DFT results

Q: What does LAK on r2SCAN geometries give for a Ga atom (bonded to 4 O; 2.36 Å from the defect) at an O vacancy holding two H (charge +2; as one H on metal and a hydroxyl; the missing O was bonded to 1 In, 1 Ga and 2 Zn; nearest metals Ga at 1.8 Å, In at 2.1 Å, Zn at 2.4 Å, Zn at 2.5 Å and In at 3.5 Å) in amorphous phase of InGaZnO4 (270 K/ps quench) (remark: such values missed their lab check; a learned potential made the glass; the sign means little, as η is near 1)?
A: The quadrupole coupling C_Q of ⁷¹Ga is -11.9 MHz.